BaSr2Mg3O6 (space group C2) was studied in DFT-HSE06, where its shortest Sr–X distance (X in the first shell) equals 2.505 angstrom and its distance from strontium to the furthest atom in its first coordination sphere equals 2.537 angstrom. Within DFT-r2SCAN, Sr4CrFeO6 (space group C2/m) is found to have a shortest Sr–X distance (X in the first shell) of 2.509 angstrom and a distance from strontium to the furthest atom in its first coordination sphere of 2.639 angstrom. Sr₅LaN₄ (space group C2/m) was studied in DFT-r2SCAN, where its shortest Sr–X distance (X in the first shell) equals 2.515 angstrom and its distance from strontium to the furthest atom in its first coordination sphere equals 2.781 angstrom.